DFT results

a Si dangling bond (backed by two Si and one O) near the interface of HfO2/SiO2 on Si(001), 0.6 Å into the Si from interface 1, the upper (001) face of Si against SiO2, total charge 0, reaction: Si• + H2S → Si-SH + H by r²SCAN+rVV10 (remark: one path at one site in one model; the released atom ends up bonded, not free; more than one step, with one saddle converged; not checked against measurements) → energy of the transition state relative to the neutral dangling bond alone and H2S in the gas 0.64 eV
near-interface trivalent silicon (two Si back bonds, one O back bond), SiO2 on Si(001), 1.2 Å into the Si from interface 1, total charge 0, reaction: Si• + H2S → Si-SH + H by LC-ωPBE (remark: one path at one site in one model; the bonds that change differ from those named; the released atom ends up bonded, not free; not checked against measurements) → energy of the transition state relative to the neutral dangling bond alone and H2S in the gas 0.80 eV, energy of the final state relative to the neutral dangling bond alone and H2S in the gas -0.64 eV